DFT results

* amorphous InGaZnO4, O atom (bonded to 4 In at 2.09 to 2.32 Å), quenched, defect-free, sample ID 3: HSE06 on r²SCAN geometries (remark: such values missed their lab check; a learned potential made the glass) oxygen-17 quadrupolar coupling C_Q 3.88 MHz
* O-covered Ir(111) (0.25 ML, fcc sites, 2×2), Al atom (in CH3AlCl; bonded to Cl and C, and to O and 2 Ir of the surface) of reacted AlMe2Cl (split into CH3AlCl (on Ir and O) and CH3 (on O)), at a coverage of 0.98/nm²: r²SCAN ΔSCF on r²SCAN+rVV10 geometries (remark: not checked against measurements; other products may be lower) ΔBE(Al 2p3/2) vs. Al bonded to 2 C and Cl in AlMe2Cl(g) (adsorbate-free surface work function added) -1.29 eV, initial-state part of the Al 2p3/2 shift (relative to Al bonded to 2 C and Cl in gaseous AlMe2Cl, after adding the adsorbate-free surface's work function) 1.50 eV, final-state (screening) part of the Al 2p3/2 shift (relative to Al bonded to 2 C and Cl in gaseous AlMe2Cl, after adding the adsorbate-free surface's work function) -2.79 eV
* amorphous Ga2O3, Ga atom (neighbours O at 1.82, 1.84, 1.87 and 1.88 Å; nearest metal Ga at 2.91 Å; 4.51 Å from the defect) at an O vacancy (charge +1; the missing O was bonded to 4 Ga; nearest metals Ga at 1.7 Å, Ga at 2.1 Å, Ga at 2.2 Å, Ga at 2.3 Å and Ga at 3.3 Å): r2SCAN (remark: not checked against measurements; a learned potential made the glass; this method's Ga and In couplings were 30 to 70% too small in two measured radicals; the isotropic part lacks core polarization; this form is never the stable one in HSE06) isotropic hyperfine coupling a_iso of gallium-69 64.9 MHz, principal ⁶⁹Ga hyperfine coupling constant of smallest magnitude 61.6 MHz, principal ⁶⁹Ga HFCC (middle in magnitude) 61.8 MHz, gallium-69 principal hyperfine parameter A of largest magnitude 71.3 MHz
* the aqueous cleavage of the Si-H bond of Si(SiH3)3-H (a cluster model of silicon) by F⁻ with NH4⁺, 3 further explicit waters, etchant at 1 mol/L, its parts already together, associative path: ωB97M-V/SMD//B3LYP-D4 (remark: this method missed its lab check) electronic energy ΔE of the prereaction complex referenced to the free reactants -33.2 kJ/mol, ΔE_elec of TS1 (Si-F formation) vs. separated reactants 13.1 kJ/mol, electronic energy of the adduct intermediate relative to the separated reactants 2.9 kJ/mol, electronic energy of TS2 (Si–H bond cleavage and H transfer) relative to separated reactants 61.5 kJ/mol, electronic energy of the product complex relative to the isolated reactants -32.9 kJ/mol
* aqueous cleavage of the Hf-O bond of Hf(OH)3-OY(OH)2(H2O) (a cluster model of doped or mixed HfO2) by acid hydrolysis with H3O⁺, 3 more waters included explicitly, 1 mol dm⁻³ etchant, proceeds by hydrolysis: LC-ωPBE-D3(BJ)/SMD//B3LYP-D4 (remark: this method missed its lab check; the change with temperature is unreliable; the metal has fewer neighbors than in many solids, so may react far more easily than its film; the metal may hold too few waters; ωB97M-V's barriers on metals are below measured ones; forms with a further bridge, which can be much lower, were left out) log10(k_Eyring/s⁻¹) per bond at 80 °C with 1 mol/L etchant 7.2, log10(k_Eyring/s⁻¹) per bond at 160 °C with 1 mol/L etchant 8.4
* Ag (Fm-3m), atomic chlorine adsorbed on the (111) surface, stepped (557) surface, unreconstructed, close-packed {100}-faceted steps, 14.1 Å terraces, Cl adsorbed every 8.6 Å along the step, coordinated to 2 step-edge Ag: PBEsol (remark: not checked against measurements) ΔE vs. lowest-energy terrace site -0.15 eV
* SiHMe3 adsorbed on dried amorphous SiO2, with strained, exposed Si and 1.4 free OH per nm², adsorbed without dissociation, 0.69/nm²: ωB97M-V//r²SCAN+rVV10 (remark: the same calculation in r2SCAN+rVV10 missed its lab check; one small patch, and a learned potential made the glass; the surface is metastable, as it has a lower form; at best metastable, as a reacted form is lower in r2SCAN+rVV10) adsorption energy E_ads (negative = exothermic) -0.56 eV
* clean monoclinic HfO2(-111) surface, one impact of a neutral 50 eV Ar atom, incident along the normal, on a line that passes 0.80 Å from O 1.2 Å below the top and 1.59 Å from Hf 1.2 Å below the top, slab at 0 K, at the moment of the greatest force on the projectile: r²SCAN molecular dynamics (remark: one trajectory, not a mean) force on the incident particle 38.1 eV/Å, distance from the impinging particle to its closest oxygen neighbor 1.59 Å, projectile depth coordinate measured from the host's highest atom (positive into the solid) 0.55 Å, instantaneous projectile kinetic energy 16.77 eV
* single hydrogen atom adsorbed on a suspended GaS monolayer: r²SCAN+rVV10 (remark: the same atoms are lower as another defect; not checked against measurements) binding energy of the free neutral atom to the sheet (positive if bound) 0.43 eV
* gas-phase reaction Si3H8 + NH3 → SiH(SiH3)2(NH2) + H2: ωB97M-V//PBE0-D3(BJ) in PySCF (remark: not checked against measurements; the barrier from the reactants' complex may be much higher) ΔH‡ (298 K), one step, relative to separated reactants 151.2 kJ/mol
* amorphous HfF4, reaction Hf* + 4 F* + 3 Sn(acac)2(g) → Hf vacancy + HfF(acac)3(g) + 3 SnF(acac)(g) at a top Hf atom (originally bonded to 6 F), 1.39 nm² cell: HSE06-D3(BJ)//r²SCAN+rVV10 (remark: r2SCAN+rVV10 missed its lab check on which materials etch; one site of one small amorphous model) overall reaction energy per removed atom 1.80 eV
* amorphous indium gallium oxide with an atomic In:Ga ratio of 2:1, O atom (bonded to 3 In and 1 Ga; 2.87 Å from the defect) at an O vacancy (charge +2; the missing O was bonded to 3 In and 1 Ga; nearest metals Ga at 2.1 Å, In at 2.2 Å, In at 2.6 Å, In at 2.6 Å and Ga at 3.3 Å): r2SCAN (remark: not checked against measurements; a learned potential made the glass; without the cell's charged background, about 0.2 eV higher per unit of positive charge; with the core hole its sign may differ) initial-state O 1s core-level binding energy shift relative to the O average in the defect-free film 0.82 eV, initial-state contribution to the O 1s binding energy shift, referenced to the same atom with no defect present 0.26 eV